Computed values

## Y$_{5}$As$_{2}$O$_{10}$(N$_{3}$) (space group C2/m)
r²SCAN+rVV10 results
wavenumber of the softest optical phonon: 39 1/cm
highest Γ-point phonon frequency including LO–TO splitting: 2243 1/cm
total width of the hyperbolic bands: 482 1/cm
lowest IR-active phonon frequency: 99 1/cm

## α-PbO2-type SnO2 (space group Pbcn)
r²SCAN+rVV10 results
wavenumber of the softest optical phonon: 144 1/cm
highest Γ-point phonon frequency including LO–TO splitting: 752 1/cm
total width of the hyperbolic bands: 339 1/cm